Q: What does B3LYP give for MgTiSiO5 (space group Cc)?
A: The calculated band gap is 4.95 eV.